First-principles data

HgZn2S2Se (11-20) surface (P3m1), 9.9 Å thick film
functional: DFT (r2SCAN)
conduction band minimum below the vacuum level: 4.28 eV

CsIF6 (R-3), (11-20) surface, 12.2 Å film
functional: DFT (r2SCAN)
conduction band minimum below the vacuum level: 3.33 eV